r2SCAN meta-GGA gives Sn substituting for Si at the (011) twin boundary in MnP-type NiSi (substituting for Si 2.0 Å from the boundary plane, one solute atom per 0.66 nm²) (remark: not checked against measurements) a segregation energy from a substitutional site in bulk NiSi (negative if bound) of 0.01 eV.